Simulation summary

Crystal; Symmetry; System; Functional; Remark; Result
HfPtS4; No. 156; in the unit cell of HfSnS4; LDA (VWN); doubtful; hole eff. mass (directional harmonic avg.) 1.569 m₀
SnWO5; No. 107; at 3 GPa; DFT (LDA); doubtful; hole eff. mass (directional harmonic avg.) 1.472 m₀
YScO3; P3m1; -; DFT (PBE); -; hole eff. mass (directional harmonic avg.) 0.919 m₀
Sn3SiO8; Cmmm; +2% uniaxial strain along [001]; PW91; doubtful: the gap is so narrow that the bands may be inverted; hole eff. mass (directional harmonic avg.) 1.677 m₀
La2ScYO6; No. 123; -; DFT (LDA); doubtful; hole eff. mass (directional harmonic avg.) 0.667 m₀
TiSiC2; P3m1; +1% biaxial strain in the (0001) plane; DFT (PBEsol); doubtful; hole eff. mass (directional harmonic avg.) 1.439 m₀
MgCdCu4Si2Se8; Pm; +2% biaxial strain in the (001) plane, other dimensions held; DFT (PBEsol); -; "hole eff. mass (directional harmonic avg.) 0.241 m₀; strain energy per atom 8.008 meV/atom; average in-plane stress (σ_xx + σ_yy)/2 (tensile > 0) 2.891 GPa"
scandium oxysulfide (Sc2O2S); No. 194; +1.5% [1-100] uniaxial strain; revPBE; -; hole eff. mass (directional harmonic avg.) 0.844 m₀
magnesia (MgO); No. 225; -; r2SCAN+rVV10; -; hole eff. mass (directional harmonic avg.) 0.891 m₀
Mg3SSeTe; No. 156; at 1 GPa; WC; -; hole eff. mass (directional harmonic avg.) 0.461 m₀
orthorhombic ZnGeN2; Pna21; +3% biaxial strain in the (001) plane; revPBE; -; hole eff. mass (directional harmonic avg.) 0.392 m₀
SrCaPI; Pmm2; -; rSCAN; -; hole eff. mass (directional harmonic avg.) 0.956 m₀
ordered ZnGa0.5Al1.5O4; No. 8; -1% [001] uniaxial strain; DFT (PBE); doubtful; hole eff. mass (directional harmonic avg.) 1.501 m₀
yttrium(III) chloride (YCl3); No. 176; -0.8% [0001] uniaxial strain; DFT (r2SCAN); doubtful; hole eff. mass (directional harmonic avg.) 1.257 m₀
ordered Al0.25Ga0.75P; No. 215; -; WC; -; hole eff. mass (directional harmonic avg.) 0.241 m₀
PbCdPF; No. 129; -; DFT (LDA); -; hole eff. mass (directional harmonic avg.) 0.537 m₀
Zr3Ge3N8; No. 166; -; GLLB-SC; -; hole eff. mass (directional harmonic avg.) 0.794 m₀
Mg2CdCaSe4; No. 8; ε_biax = +3% in the (001) plane, all other strains zero; DFT (r2SCAN); -; "hole eff. mass (directional harmonic avg.) 0.863 m₀; strain energy per atom 14.58 meV/atom; average in-plane stress (σ_xx + σ_yy)/2 (tensile > 0) 2.627 GPa"
KBiTi2O6; No. 225; -; r2SCAN+SOC; doubtful; hole eff. mass (directional harmonic avg.) 1.487 m₀
Sr2HfPbO6; No. 12; -; MS2; doubtful; hole eff. mass (directional harmonic avg.) 2.192 m₀
hafnium orthosilicate (HfSiO4); No. 46; -; AM05; doubtful; hole eff. mass (directional harmonic avg.) 2.056 m₀
Na6Cl5Br; No. 65; biaxial ε_∥ = -0.5%, (010) plane; DFT (r2SCAN); -; hole eff. mass (directional harmonic avg.) 1.399 m₀
Sr2ZrPbO6; No. 225; -; DFT (PBEsol); doubtful; hole eff. mass (directional harmonic avg.) 1.252 m₀
CdSnGe2O7; No. 5; -2% [100] uniaxial strain; LAK; -; hole eff. mass (directional harmonic avg.) 2.323 m₀
TaNbO5; No. 6; ε = +2% along [001], all other strain components zero; DFT (LDA); doubtful; hole eff. mass (directional harmonic avg.) 2.027 m₀
AlBN2; No. 25; -; DFT (r2SCAN); doubtful; hole eff. mass (directional harmonic avg.) 1.102 m₀
SiGe3O8; Immm; at 6 GPa; DFT (PBEsol); -; hole eff. mass (directional harmonic avg.) 1.225 m₀
Ba3ZrHf2O9; No. 123; -; DFT (PBE); doubtful; hole eff. mass (directional harmonic avg.) 1.186 m₀
Y2SnTiO6; No. 155; -; DFT (r2SCAN); -; hole eff. mass (directional harmonic avg.) 2.384 m₀
PtTe2; -; sheet, +2.25% uniaxial strain along a shortest lattice vector; DFT (PBE); -; "hole eff. mass (directional harmonic avg.) 0.504 m₀; strain energy per atom 4.064 meV/atom; uniaxial stress (tension positive) 1.315 N/m"
stannite CuZn2GaS4; -; +1% [001] uniaxial strain; PBE+rVV10L; -; hole eff. mass (directional harmonic avg.) 0.429 m₀
MnZrO3; No. 148; -; DFT (PBEsol); doubtful; hole eff. mass (directional harmonic avg.) 3.562 m₀